At the SCAN level, Mo3TiC2Sn2 (space group P3m1) (remark: doubtful: it includes the strain energy of another functional's geometry) shows a formation energy per atom of -0.21 eV/atom.